Simulation summary

1. TiPt2Se4Te2 (P-3m1), -2% uniaxial strain along [11-20]: GGA-PBEsol density of states within about 0.2 eV of the Fermi energy 0.427 states/eV per atom, highest spin magnetic moment among all atomic sites 0.000 Bohr magnetons
2. NbIrLi (P-62m), on the lattice of NbIrZn: SG4 (remark: doubtful) density of states within about 0.2 eV of the Fermi energy 0.814 states/eV per atom
3. TiSnTaSe6 (P3m1), -1% biaxial strain in the (10-10) plane: rVV10 density of states within about 0.2 eV of the Fermi energy 0.380 states/eV per atom, E_strain 1.233 meV per atom, average of the two in-plane principal stresses (tension taken as positive) -0.862 GPa
4. YZn3Ga4 (P4/mmm): r2SCAN+SOC density of states within about 0.2 eV of the Fermi energy 0.166 states/eV per atom